the gas-phase abstraction SiCl(CH3)3 + Cl → SiCl(CH2)(CH3)2 + HCl by transition-state theory with Eckart tunneling on PBE0-D3(BJ)//ωB97X-D3(BJ) → log₁₀ of the rate coefficient in cm³ molecule⁻¹ s⁻¹ at 100 °C in the high-pressure limit -9.4, log₁₀ of the rate coefficient in cm³ molecule⁻¹ s⁻¹ at 200 °C in the high-pressure limit -9.5, log₁₀ of the rate coefficient in cm³ molecule⁻¹ s⁻¹ at 300 °C in the high-pressure limit -9.6, log₁₀ of the rate coefficient in cm³ molecule⁻¹ s⁻¹ at 400 °C in the high-pressure limit -9.8
surface reaction Ir(acac)(CO)2* -> Ir(CO)2* + acac* on the (211) surface of Ir precovered with 7.7 NH per nm², 1.82 nm² cell, acac: acetylacetonate by harmonic transition-state theory on rev-vdW-DF2 (remark: this method missed its lab check on clean surfaces' barriers; it may split as it lands; may be too fast, as any rise to the separated fragments isn't counted) → log10(k_1/s⁻¹), forward step, T = 200 °C 9.5, log10(k_1/s⁻¹), forward step, T = 300 °C 10.1, log10(k_1/s⁻¹), forward step, T = 400 °C 10.6